{"formula": "RuGaCl6", "sg": "R-3", "case": "(0001) plane strained biaxially by -1.5%", "xc": "GGA-PBEsol", "volume [Å³/atom]": 19.8}
{"formula": "TaRu3", "sg": "I4/mmm", "xc": "OFR2", "density of states within about 0.2 eV of the Fermi level [states/eV per atom]": 1.025, "mean Fermi velocity [10⁵ m/s]": 4.405}
{"formula": "moissanite-6H (SiC)", "case": "initially P63mc", "xc": "GGA-PBEsol", "static permittivity": 10.6, "lab value": "static permittivity 9.7 (6H, 298 K)"}
{"formula": "BiN2F5", "sg": "Immm", "case": "using the SbN2F5 cell parameters", "xc": "HSE06+D3", "theoretical smallest direct gap [eV]": 4.819}
{"formula": "Hf3Ta3Si4", "sg": "Amm2", "case": "-2% [100] uniaxial strain", "xc": "OFR2", "density of states within about 0.2 eV of the Fermi level [states/eV per atom]": 0.297}
{"formula": "BaCo6Ni3As5", "sg": "P6_3/mmc", "xc": "GGA-PBE", "net moment [μB/atom]": 0.09}
{"formula": "SbF3", "sg": "P6_3/mmc", "xc": "HSE03", "theoretical smallest direct gap [eV]": 5.304, "median energy of the optical transitions [eV]": 7.685}
{"formula": "Ag2MgSnSTe3", "sg": "Cc", "xc": "r²SCAN", "theoretical smallest direct gap [eV]": 0.386}
{"formula": "BaCaHgP2", "sg": "P1", "case": "P1-type order, 64% pairs of dissimilar atoms", "xc": "LDA", "remark": "doubtful: it includes the strain energy of another functional's geometry", "energy relative to the Cmc21 order [meV/atom]": 83.68}
{"formula": "Au4B", "sg": "R-3m", "case": "(0001) plane strained biaxially by -0.8%", "xc": "LDA", "theoretical band gap [eV]": 0.00}
{"formula": "Sn3Pb2Si", "sg": "P3m1", "case": "using the Sn3Ge2Si cell parameters", "xc": "r²SCAN", "mean distance to the nearest neighbour [Å]": 2.597, "mean distance from the Pb site to its 4 nearest neighbours [Å]": 2.694}
{"formula": "C4Br2F6Te", "sg": "C2/c", "case": "at 6 GPa", "xc": "vdW-DF2", "mean electron mass [m_e]": 3.20}
{"formula": "WCrOs", "sg": "Imma", "xc": "GGA-PBEsol", "theoretical band gap [eV]": 0.00}
{"formula": "HfTiSe2Te2", "sg": "C2/m", "case": "using the HfSnSe2Te2 cell parameters", "xc": "r²SCAN+rVV10", "remark": "doubtful: the average over energy may be far from the value at the Fermi level itself, and can even change the other way", "density of states within about 0.2 eV of the Fermi level [states/eV per atom]": 0.283}
{"formula": "YFeCd5", "sg": "P4/mmm", "xc": "MACE-MPA-0 (machine-learned potential)", "remark": "not the ground state", "volume [Å³/atom]": 22.9}
{"formula": "ScPbIO6", "sg": "P312", "xc": "MS-B86bl", "reflectance at 589 nm [%]": 15.69, "refractive index at 589 nm": 2.312, "extinction coefficient at 589 nm": 0.017, "refractive index at 193 nm": 2.385, "extinction coefficient at 193 nm": 1.077}
{"formula": "Co2Cu2Ni3", "sg": "Cm", "xc": "SevenNet-l3i5 (machine-learned potential)", "shear modulus (Hill average) [GPa]": 82.68, "Young's modulus (Hill average) [GPa]": 220.9, "Poisson's ratio (Hill average)": 0.336, "longitudinal speed of sound in a polycrystal [km/s]": 6.070, "transverse speed of sound in a polycrystal [km/s]": 3.018, "elastic Debye temperature [K]": 453.3}
{"formula": "CuSn", "sg": "P6/mmm", "xc": "r²SCAN", "remark": "doubtful", "density of states within about 0.2 eV of the Fermi level [states/eV per atom]": 0.387}
{"formula": "CuPtNi2Al2", "sg": "Amm2", "case": "+0.8% [001] uniaxial strain", "xc": "r²SCAN+rVV10", "density of states within about 0.2 eV of the Fermi level [states/eV per atom]": 0.409, "energy relative to the unstrained cell [meV/atom]": 0.359, "uniaxial stress, positive in tension [GPa]": 1.102}
{"formula": "Pt5CuP", "sg": "P4/mmm", "xc": "GGA-PBEsol", "volume [Å³/atom]": 14.6}
{"formula": "SnSi4", "sg": "Imm2", "xc": "MGGAC", "theoretical band gap [eV]": 0.89}
{"formula": "C10H14O4Pt", "sg": "P-1", "case": "at p = 4 GPa", "xc": "r²SCAN+D3(BJ)", "remark": "without LO-TO splitting", "top optical phonon [cm-1]": 3238}
{"formula": "Na5H4F", "sg": "R-3m", "xc": "r²SCAN", "mean electron mass [m_e]": 0.51}
{"formula": "FeNi7B4", "sg": "Cmm2", "case": "sheared by +4.5% between the [001] and [010] axes", "xc": "PBEsol+SOC", "theoretical band gap [eV]": 0.00}